Calculated properties

[TASK] Si on Hf's site near the interface of monoclinic HfO2(001) on amorphous SiO2, 5.8 Å into the monoclinic HfO2 from interface 1, at a site bonded to 7 O (remark: one site in one model; the same calculation in HSE06 missed its lab check): CTL (0/-1) relative to the m-HfO2 VBM = 4.80 eV, CTL (-1/-2) relative to the m-HfO2 VBM = 5.05 eV